r2SCAN gives substitutional C on the Si site with added F near the SiO2/4H-SiC{0001} interface (5.8 Å deep in 4H-SiC, interface 1, Si-face (0001) 4H-SiC/SiO2) (remark: one site in one model; a metastable level in HSE06; includes a wider rearrangement of the stack; the same calculation in HSE06 missed its lab check) a +3/+2 trap level above the valence band edge of 4H-SiC of 0.62 eV and a +2/+1 trap level above the valence band edge of 4H-SiC of 0.35 eV.